DFT results

Crystal  Symmetry  System  Functional  Remark  Calculated width of the largest electronic gap close to E_F [eV]  Calculated gap between the highest occupied and lowest unoccupied levels [eV]
AlGa5P5Sb  Pmm2  -  hybrid DFT (HSE06)  -  1.593  1.593
CrAgO3F  C2/m  -  rVV10  doubtful  1.399  1.399
Cs2PdI2Cl4  I4/mmm  -  evGW0@PBEsol  -  1.590  1.590
SrScPO  Pmc21  S substituting for O, 1 in 8  DFT (r2SCAN)  -  1.499  1.499